DFT results

LuAl3C3 (space group R3m, rhombohedral); r²SCAN; modulus of rigidity 144 GPa; Young's modulus (Y) 337 GPa
Sc3SbAs (space group P4/nmm, tetragonal); PBEsol; modulus of rigidity 42 GPa; Young's modulus (Y) 107 GPa
Zr5Al2C3 (space group R-3m); r²SCAN; modulus of rigidity 107 GPa; Young's modulus (Y) 256 GPa
cupric bisulfate (Cu(HSO4)2) (space group P21/c, monoclinic); PBEsol; modulus of rigidity 15 GPa; Young's modulus (Y) 39 GPa
NaZn3GaS5 (space group P213, cubic); r2SCAN+rVV10; modulus of rigidity 30 GPa; Young's modulus (Y) 76 GPa
Cu2Fe3S10 (space group P1, triclinic); r²SCAN; modulus of rigidity 87 GPa; Young's modulus (Y) 209 GPa
UAl2Si (space group P4/mmm); r²SCAN; modulus of rigidity 78 GPa; Young's modulus (Y) 187 GPa
AgBiP2S6 (space group P21, monoclinic); r2SCAN+rVV10; modulus of rigidity 18 GPa; Young's modulus (Y) 46 GPa